FeBC (space group P63mc), -1% (11-20) biaxial strain by PET-OMat-S (machine-learned potential) => cell volume per atom 7.6 Å³ per atom
MnCoPt6 (space group P4mm), +0.5% uniaxial strain along [100] by DFT (PBEsol) => net spin moment 0.00 Bohr magnetons per atom
Sc2AlN3 (space group I4/mmm), +2% uniaxial strain along [110] by DFT (PBE) => E_strain 3.700 meV atom⁻¹, uniaxial tensile stress (negative in compression) 5.562 GPa
PbTl4Te3 (space group I4/mcm) by DFT-LDA => formation energy per atom -0.29 eV/atom
GaInAs2 (space group P3m1), lattice parameters set to InGaSb2 values by DFT (PBEsol) => incompressibility 17 GPa
Cs2LiInCl6 (space group R-3m), +0.8% biaxial strain in the (0001) plane by DFT (PBEsol) => hole effective mass (harmonic mean over directions) 1.616 m_0, E_strain 0.305 meV atom⁻¹, ⟨σ∥⟩ (tension positive) 0.307 GPa
m-Ni4B3, +1% (001) biaxial strain by MACE-MPA-0 (machine-learned potential) => E_strain 2.122 meV atom⁻¹, ⟨σ∥⟩ (tension positive) 3.931 GPa
Mn2PCl (space group P3m1) by rev-vdW-DF2 => avg. Fermi velocity vF 1.566 10⁵ m/s, maximum local spin moment 3.450 μ_B
Ga2Co13Mn8C6 (space group Fm-3m) by DFT (PBE) => maximum local spin moment 1.750 μ_B
Ge2SbGaTe5 (space group P3m1), +1.6% (0001) biaxial strain by DFT-LDA => cell volume per atom 26.7 Å³ per atom
Sc3InN4 (space group P-6m2), under +0.75% shear between [11-20] and [0001] by PBE+D3(BJ)-ATM => hole effective mass (harmonic mean over directions) 0.302 m_0, E_strain 0.263 meV atom⁻¹, shear component of the stress tensor 0.830 GPa
LaYO3 (space group P3m1), +1% uniaxial strain along [11-20] by DFT (PBEsol) => static k value 21.8; vs expt.: LaYO3 (Pnma): static permittivity = 29 (film, La2O3 and Y2O3 combined 1:1)